First-principles data

- rubidium niobium vanadium chloride (Rb2Nb6VCl18) (#148), calculated at 300 K: r2SCAN+U 3rd-order/2nd-order force ratio in percent for thermal displacements with classical statistics 16, percent of heat-carrying phonon scattering due to four-phonon processes 13, coherence contribution to lattice thermal conductivity in percent 13
- manganese chromium oxide (MnCrO4) (#63), calculated at 600 K: r2SCAN+U 3rd-order/2nd-order force ratio in percent for thermal displacements with classical statistics 20, percent of heat-carrying phonon scattering due to four-phonon processes 14, coherence contribution to lattice thermal conductivity in percent 13
- Sr3SiO (#62), calculated at 300 K: r2SCAN+rVV10 3rd-order/2nd-order force ratio in percent for thermal displacements with classical statistics 16, percent of heat-carrying phonon scattering due to four-phonon processes 14, coherence contribution to lattice thermal conductivity in percent 12
- La2O2Te (#139), calculated at 300 K: r2SCAN meta-GGA 3rd-order/2nd-order force ratio in percent for thermal displacements with classical statistics 14, percent of heat-carrying phonon scattering due to four-phonon processes 13, coherence contribution to lattice thermal conductivity in percent 1
- Si3C (P-4m2), at 300 K: r2SCAN meta-GGA 3rd-order/2nd-order force ratio in percent for thermal displacements with classical statistics 14, percent of heat-carrying phonon scattering due to four-phonon processes 4, coherence contribution to lattice thermal conductivity in percent 0.00
- manganese tin oxide (Mn3SnO8) (#186), calculated at 600 K: r2SCAN+U 3rd-order/2nd-order force ratio in percent for thermal displacements with classical statistics 18, percent of heat-carrying phonon scattering due to four-phonon processes 4, coherence contribution to lattice thermal conductivity in percent 4
- strontium platinum iridium oxide (SrPtIrO6) (#149), calculated at 300 K: r2SCAN meta-GGA 3rd-order/2nd-order force ratio in percent for thermal displacements with classical statistics 15, percent of heat-carrying phonon scattering due to four-phonon processes 6, coherence contribution to lattice thermal conductivity in percent 1
- LuSF (#166), calculated at 300 K: r2SCAN meta-GGA 3rd-order/2nd-order force ratio in percent for thermal displacements with classical statistics 17, percent of heat-carrying phonon scattering due to four-phonon processes 7, coherence contribution to lattice thermal conductivity in percent 4